DFT results

- SrZrSe3 (space group Pnma), (001) surface: DFT (r2SCAN) surface energy 0.43 J/m2
- GaGeO3 (space group P-31m, No. 162): r2SCAN, without spin-orbit coupling, at 300 K density-of-states mass of the electrons 0.30 mₑ, density-of-states mass of the holes 1.89 mₑ
- ZnInGaO4 (IGZO) (space group R3m, No. 160), Cr_Ga defect: the study of a defect (r2SCAN, against HSE06's band edges) defect's formation energy in mid-gap, under the growth that favours it 0.57 eV
- Ta6Nb5Rh (space group Immm, No. 71): DFT (r2SCAN) adsorption energy of F by r2SCAN -2.197 eV
- α-cristobalite silicon(IV) oxide (space group P4_12_12, No. 92), Na_i defect: the study of a defect in DD-RSH-CAM (with r2SCAN's lattice and size correction) defect's donor level by DD-RSH-CAM, below the conduction-band bottom 1.06 eV, defect's deepest level by DD-RSH-CAM, from the nearer band edge 1.06 eV
- Lu2BiO2 (space group I4/mmm), (102) surface: DFT (r2SCAN) surface energy 0.90 J/m2
- Y3InC (space group Pm-3m, No. 221): r2SCAN+rVV10 bulk modulus 85 GPa
- MgBe2S3 (space group Cc, No. 9): hybrid DFT (HSE06) magnetic moment 0.00 μB/atom
- Ti4InN(10-1) surface (space group C2/m, No. 12): DFT (r2SCAN) work function 3.93 eV
- ordered K0.875Na0.125CaBiCl6 (space group P-3, No. 147): HSEsol density 2.92 g/cm³, energy above competing phases 2 meV/atom
- Ca8La8Mn7Fe8NbO48 (space group P1, No. 1): r2SCAN+U magnetic moment 0.68 μB/atom
- spinel cobalt(II) chromite (space group Fd-3m, No. 227): r2SCAN+U energy of the cheapest swap of two unlike atoms 2.22 eV